{"compound": "chalcopyrite MgSiAs2", "space_group": "I-42d", "method": "PET-OMAD-S (machine-learned potential)", "K0 [GPa]": 60}
{"compound": "Nb-Fe-Pt-Pd compound NbFePtPd", "space_group": "I4̄m2", "method": "PET-OMat-S (machine-learned potential)", "K0 [GPa]": 184}
{"compound": "rock salt yttrium arsenide", "space_group": "Fm3̄m", "method": "PET-OMAD-S (machine-learned potential)", "K0 [GPa]": 87}
{"compound": "Cd₇S₂Se₂Te₃", "space_group": "R3m", "method": "PET-OMat-S+D3(BJ) (machine-learned potential)", "K0 [GPa]": 46}
{"compound": "Cd₂HgS₂Te", "space_group": "P3m1", "method": "GGA-PBEsol", "K0 [GPa]": 52}
{"compound": "Al3Ga2NPAs3", "space_group": "Cm", "method": "GFN1-xTB (tight binding)", "K0 [GPa]": 66}
{"compound": "BaCu2AlS4", "space_group": "I-42m", "method": "GGA-PBEsol", "K0 [GPa]": 67}
{"compound": "Ti-Pt-Pd compound TiPtPd₂", "space_group": "P4/mmm", "method": "r²SCAN", "K0 [GPa]": 219}